Simulation summary

Formula, Symmetry, System, Theory, Remark, Result
WMoS3Te, "P3m1, trigonal", "Nb on the W site, -1.5% biaxial strain in the (0001) plane (indexed on the ordered cell), 1 in 4", HSEsol, doubtful, total magnetic moment per cell 0.500 μ_B; maximum atom-resolved spin moment 0.087 μ_B
MoReSe2S2, -, 2D sheet, LDA, -, density of electronic states g(E) within roughly 0.4 eV on either side of the Fermi level 0.393 states/eV per atom
MoPt2-type VPt2, Immm, "(010) surface, 7.6 Å film", PBE, doubtful: it includes the strain energy of another functional's geometry, surface energy per unit area 2.84 J/m²
tungsten disulfide (WS2), -, 2D sheet, PW91, -, electron affinity (EA) 3.79 eV
TaNbAs2Sb2, "Cm, monoclinic", -, PBEsol, -, formation energy from the elements -0.38 eV/atom
TiVSi4(110) surface, "F222, orthorhombic", film thickness 6.1 Å, LDA, -, workfunction 4.49 eV
Mg3ZnO4, Amm2, -, PBE, -, highest Γ-point phonon frequency of the simulation cell 585.1 cm^-1; formation energy referenced to the P42/mnm phases of ZnO and MgO -5.030 meV per atom
tetragonal strontium titanate(100) surface, "I4/mcm, tetragonal", film thickness 5.6 Å, PBE, -, surface energy per unit area 0.77 J/m²